RaSiO$_3$ (Pm-3m, no. 221) was studied in DFT (r2SCAN), where its calculated E$_{gap}$ equals 1.01 eV.
Within DFT (r2SCAN), Mn$_8$Ir (I4/mmm, no. 139) is found to have a calculated E$_{gap}$ of 0.00 eV.
AgMg$_2$AlSe$_4$ (I-42m, no. 121) was studied in DFT (r2SCAN), where its calculated E$_{gap}$ equals 2.38 eV.
yttrium(III) telluride (Fddd, no. 70) was studied in hybrid DFT (HSE06), where its calculated E$_{gap}$ equals 1.22 eV.
Co$_{21}$Ga$_2$B$_6$ (Fm-3m, no. 225) was studied in revTPSS, where its calculated E$_{gap}$ equals 0.00 eV.
PbHg$_2$O$_4$ (C2/m, no. 12) was studied in hybrid DFT (HSE06), where its calculated E$_{gap}$ equals 0.93 eV.
Within hybrid DFT (HSE06), Ag$_2$HgSI$_2$ (Cmc2$_1$, no. 36) is found to have a calculated E$_{gap}$ of 2.38 eV.
Within HSE06 with spin-orbit coupling, AgAl$_3$As$_2$Te$_2$ (P-4m2, no. 115) is found to have a calculated E$_{gap}$ of 1.46 eV.
In2Si2O7 (C2/m) was studied in G0W0 with spin-orbit coupling, where its calculated E$_{gap}$ equals 5.70 eV.
Zn2Si2As3P (C2) was studied in G0W0 with spin-orbit coupling, where its calculated E$_{gap}$ equals 1.90 eV.
Within DFT (r2SCAN), ScTi4N5 (C2/m) is found to have a calculated E$_{gap}$ of 0.00 eV.
Within hybrid DFT (HSE06), NaInP$_2$Se$_6$ (Fdd2, no. 43) is found to have a calculated E$_{gap}$ of 2.48 eV.
Rb$_2$Nb$_3$Cl$_9$ (C2/m, no. 12) was studied in hybrid DFT (HSE06), where its calculated E$_{gap}$ equals 1.54 eV.
SrPbTeO6 (P312) was studied in DD-RSH-CAM with spin-orbit coupling, where its calculated E$_{gap}$ equals 4.97 eV.
MgZnSnO$_4$ (Imma, no. 74) was studied in DD-r2SCANH with spin-orbit coupling, where its calculated E$_{gap}$ equals 5.26 eV.
Within hybrid DFT (HSE06), Mg$_2$ZnS$_3$ (Cmc2$_1$, no. 36) is found to have a calculated E$_{gap}$ of 4.24 eV.